{"compound": "CoCu₂Al₃", "space_group": "C2/m", "method": "HSEsol", "remark": "doubtful: the cell and its end members may not have kept one structure", "energy of mixing from CoAl and CuAl in the Pm-3m structure [meV/atom]": 4.524}
{"compound": "Co₂CuAl₃", "space_group": "C2/m", "method": "PBEsol", "remark": "doubtful: the cell and its end members may not have kept one structure", "energy of mixing from CoAl and CuAl in the Pm-3m structure [meV/atom]": -2.564}